CuGaHfO$_{6}$Ti (space group R3) / r2SCAN (remark: doubtful) / electron effective mass 4.14 m_e
AlGaSb$_{2}$ (space group Pm), +1.6% strain along the [010] axis, no transverse cell relaxation / PBEsol (remark: doubtful: the gap is so narrow that the bands may be inverted) / electron effective mass 0.03 m_e
Mg$_{3}$SSe$_{5}$Zn$_{3}$ (space group Cm) / PBE / electron effective mass 0.14 m_e
BAl3N4 (space group Cm) / PBEsol / electron effective mass 0.46 m_e
Al$_{2}$LaLuO$_{6}$ (space group P$\bar{3}$m1), +1.5% (11$\bar{2}$0) biaxial strain / r2SCAN / electron effective mass 0.40 m_e
inverse spinel Ga$_{2}$MgO$_{4}$ (space group Imma), -2.4% strain along the [010] axis, no transverse cell relaxation / PBE / electron effective mass 0.26 m_e
Pb6SeTe5 (space group P-3m1), +2% uniaxial strain along [11-20] / r2SCAN (remark: doubtful) / electron effective mass 0.15 m_e
AlAs$_{6}$Ga$_{5}$ (space group Cm), -0.5% (001) biaxial strain / r2SCAN / electron effective mass 0.09 m_e
Ge$_{2}$N$_{4}$Si (space group Cc), -0.5% (001) biaxial strain / PBE+D3(BJ) / electron effective mass 0.30 m_e
MgO$_{5}$Zn$_{4}$ (space group I$\bar{4}$m2) / r2SCAN / electron effective mass 0.23 m_e
Ge2SSe (space group P21/m), -0.75% uniaxial strain along [010] / rev-vdW-DF2 / electron effective mass 0.26 m_e
Ba3TiO5 (space group I4/mcm), -1% biaxial strain in the (110) plane / vdW-DF2 (remark: doubtful) / electron effective mass 1.13 m_e
O$_{9}$Pb$_{3}$Ti$_{2}$Zr (space group Pmm2), -1% (001) biaxial strain / PBEsol (remark: doubtful) / electron effective mass 1.09 m_e
Rb2KInF6 (rubidium potassium indium fluoride) (space group Fm-3m), under biaxial strain of +3.6% in the (001) plane, other dimensions fixed / PBE / electron effective mass 0.57 m_e
Ti2SiO6 (space group C2), -2% uniaxial strain along [001] / PBE (remark: doubtful) / electron effective mass 1.80 m_e
rock-salt SrTe (space group Fm$\bar{3}$m), +1.5% (001) biaxial strain / SCAN (remark: doubtful) / electron effective mass 0.37 m_e